DFT results

crystal; symmetry; system; lab value; functional; remark; result
Si₂GeO₆; C2; under biaxial strain of -3% in the (001) plane; -; CHGNet 0.3.0 (machine-learned potential); -; cell volume per atom 13 Å³ per atom
ordered Mg₀.₁₂₅Zn₀.₈₇₅O; R3m; under biaxial strain of -1.5% in the (10-10) plane; -; mBJ; -; calculated E_gap 2.6 eV
SrAl₂ZrO₆; P4/mmm; -; -; GW (G0W0@PBE); -; calculated minimum vertical band gap 3.847 eV
Gd₂Ni₁₇Si₉; Fmmm; -; -; PBE+U; -; magnetic moment 0.5 Bohr magnetons per atom
TiIrGe₂; Pmn2₁; -; -; PET-OMat-S (machine-learned potential); -; cell volume per atom 16 Å³ per atom
A15 Nb₃Si; -; -; -; DFT (PBE); doubtful: it includes the strain energy of another functional's geometry; enthalpy of formation -0.4 eV atom⁻¹
high quartz (SiO₂); -; +2% uniaxial deformation along [0001]; -; DFT (r2SCAN); doubtful; hole effective mass (harmonic mean over directions) 2.328 m_0
LiCaZn₂; F-43m; -; -; MACE-MPA-0 (machine-learned potential); -; cell volume per atom 19 Å³ per atom
CuBr₂; P4/mmm; -; -; PBE+D3(BJ); -; "average electron speed at the Fermi level 4.661 10⁵ m/s; c11 116.1 GPa; c12 39.77 GPa; c13 -1.22 GPa; c33 18.54 GPa; c44 -2.49 GPa"
SrSc2SnO6; R32; at 8 GPa; -; GLLB-SC; -; calculated E_gap 3.3 eV
Al₇Ge₂Si₇; P3m1; -; -; MACE-MPA-0 (machine-learned potential); -; enthalpy of formation 0.3 eV atom⁻¹
Hg₃V₅O₁₄; P31m; -; -; DFT (r2SCAN); -; magnetic moment 0.1 Bohr magnetons per atom
CaSe₃; Pmm2; -; -; SevenNet-0 (machine-learned potential); -; lowest zone-centre optic mode frequency (negative when imaginary) -119.1 cm-1
AlAs; -; under biaxial strain of -3% in the (001) plane; unstrained AlAs (F-43m): band gap 2.13 eV (indirect); DFT (PBEsol); -; calculated E_gap 1.1 eV
Co₃GeSnS₂; R-3m; NSP calculation; -; DFT (LDA); doubtful: it includes the strain energy of another functional's geometry; E − E(FM start) -0.39 meV per Co atom
SnGe₂SiO₈; C2/m; +1% uniaxial deformation along [001]; -; DFT (PBEsol); -; "maximum first-shell bond length around oxygen 2.039 angstrom; average Poisson strain -0.330 %"